Calculated properties

formula; symmetry; functional; electron DOS mass [m0]; m*e along the lightest axis [m0]; effective electron mass mn* in the direction of largest mass [m0]; energy separation to the next conduction band at the CBM [eV]; density of states effective mass of holes mdh [m0]; hole effective mass in the lightest direction [m0]
Li2MgZnSb2; I-42d; r2SCAN; 0.53; 0.32; 0.39; 0.35; 1.34; 0.37